DFT results

When Li2KSb(100) surface (No. 59) (film 14.2 angstroms in thickness) is calculated with GGA-PBEsol, the calculated electronic band gap is 1.06 eV.